DFT results

r²SCAN run on ZnSc2Se4 spinel finished: electron DOS mass m_de = 0.24 m_0, CB effective density of states at room temperature = 3e+18 cm⁻³, energy difference between the first and second conduction bands = 0.94 eV, effective hole mass = 0.64 m_0, hole DOS mass m_dh = 1.5 m_0, effective DOS N_v (T = 300 K) = 4.4e+19 cm⁻³
r²SCAN run on benitoite-type BaTiSi3O9 finished: electron DOS mass m_de = 13 m_0, CB effective density of states at room temperature = 1.2e+21 cm⁻³, energy difference between the first and second conduction bands = 0.01 eV, effective hole mass = 2.7 m_0, hole DOS mass m_dh = 7.1 m_0, effective DOS N_v (T = 300 K) = 4.8e+20 cm⁻³